PBEsol+DMFT run on CoPt₂ in I4/mmm, #139, Ni_Pt center, 1 out of 18 finished: largest lasting magnetic moment of any d shell in the paramagnetic regime = 1.480 μ_B, max. instantaneous d moment = 1.887 μ_B
PBEsol+DMFT run on CrFe₃Nb₂ in R3̄m, #166 finished: largest lasting magnetic moment of any d shell in the paramagnetic regime = 0.436 μ_B, max. instantaneous d moment = 1.992 μ_B
PBEsol+DMFT run on MnTe₂ in Cmcm, #63, Te_Mn⁰ center, simulation box of 24 atoms finished: largest lasting magnetic moment of any d shell in the paramagnetic regime = 3.406 μ_B, max. instantaneous d moment = 3.584 μ_B
PBEsol+DMFT run on Nb₄O₁₂Sr₃ in Im3̄, #204 finished: largest lasting magnetic moment of any d shell in the paramagnetic regime = 0.117 μ_B, max. instantaneous d moment = 1.419 μ_B
PBEsol+DMFT run on PbRuTeO6 in P312 finished: largest lasting magnetic moment of any d shell in the paramagnetic regime = 1.609 μ_B, max. instantaneous d moment = 2.027 μ_B
PBEsol+DMFT run on Co₄Hf₃Si₄ in Immm, #71, Si_Co⁰ center, simulation box of 33 atoms finished: largest lasting magnetic moment of any d shell in the paramagnetic regime = 0.170 μ_B, max. instantaneous d moment = 1.389 μ_B
PBEsol+DMFT run on HfNb₂O₈Ti in Cmm2, #35 (remark: doubtful: the run may have ended in a false, metastable or unconverged electronic or spin state) finished: largest lasting magnetic moment of any d shell in the paramagnetic regime = 0.852 μ_B, max. instantaneous d moment = 1.449 μ_B
PBEsol+DMFT run on CrPd₃Pt₁₂ in P4/mmm, #123, Fe_Pt center (site 2 of 5), with 8.33% iron finished: largest lasting magnetic moment of any d shell in the paramagnetic regime = 3.267 μ_B, max. instantaneous d moment = 3.565 μ_B